Computed values

## Rb2BaCd2S4 [C2/m, monoclinic]
PET-MAD-S 1.6 (machine-learned potential) results
enthalpy of formation: -1.40 eV/atom

## Ru2Co3Ga [Cmmm, orthorhombic]
r2SCAN results
remark: doubtful: it includes the strain energy of another functional's geometry
enthalpy of formation: 0.13 eV/atom

## Li2UO4 [Cmmm, orthorhombic]
PBEsol results
enthalpy of formation: -2.69 eV/atom
experiment: Li2UO4 (Pnma): formation enthalpy -1967.4 kJ/mol (298.15 K, solution calorimetry)

## MgZn3W4S16 [C2, monoclinic]
r2SCAN results
enthalpy of formation: -0.57 eV/atom

## LiLaNiSi [F-43m]
RPA@r²SCAN results
enthalpy of formation: -0.39 eV/atom

## chalcopyrite CuTlTe2
PBEsol results
enthalpy of formation: -0.09 eV/atom
experiment: CuTlTe2 (phase not stated): formation enthalpy -72.6 kJ/mol (298 K, EMF)

## BaHfP2 [R-3m, rhombohedral]
HSE06 results
remark: doubtful: it includes the strain energy of another functional's geometry
enthalpy of formation: -1.27 eV/atom

## CsRb2IrO4 [I-4m2, tetragonal]
SevenNet-0 (machine-learned potential) results
enthalpy of formation: -1.20 eV/atom

## Ni7Ge2Si2 [P3m1]
WC results
remark: doubtful: it includes the strain energy of another functional's geometry
enthalpy of formation: -0.37 eV/atom

## Pd2AsTe3 [P-3m1, trigonal]
r2SCAN results
enthalpy of formation: -0.26 eV/atom

## V3CoNi2Si3 [P3m1, trigonal]
PBEsol results
enthalpy of formation: -0.14 eV/atom

## Ba4Ge [I4/m, tetragonal]
PBEsol results
enthalpy of formation: -0.28 eV/atom

## LaAgO3 [Ama2, orthorhombic]
PBEsol results
enthalpy of formation: -1.92 eV/atom

## SnSi7C2 [Cm, monoclinic]
PBEsol results
enthalpy of formation: 0.25 eV/atom

## Sn5GeSi4 [Cm, monoclinic]
r2SCAN results
enthalpy of formation: 0.14 eV/atom

## ScFeSb [P6_3mc, hexagonal], moments aligned ferromagnetically
PBEsol results
enthalpy of formation: -0.49 eV/atom

## TaMo2 [Fd-3m, cubic]
rMS-RPBEl results
enthalpy of formation: 0.07 eV/atom

## LiNbO3-type ZnGeO3 [R3c, rhombohedral]
PBEsol results
enthalpy of formation: -1.60 eV/atom

## Ru5Co [Pmmm]
SevenNet-0 (machine-learned potential) results
enthalpy of formation: 0.08 eV/atom

## In7NP3As3 [R3m, rhombohedral]
r2SCAN results
enthalpy of formation: -0.24 eV/atom

## PbZrN2 [R-3m]
LDA results
enthalpy of formation: -1.12 eV/atom

## Nb2Ni [P4/nmm, tetragonal]
r²SCAN+rVV10 results
enthalpy of formation: -0.09 eV/atom

## C4H12AuN2O6 [C2/c, monoclinic]
rVV10 results
enthalpy of formation: -0.62 eV/atom

## Ba2TiMoO6 [Fm-3m, cubic]
r2SCAN results
enthalpy of formation: -3.05 eV/atom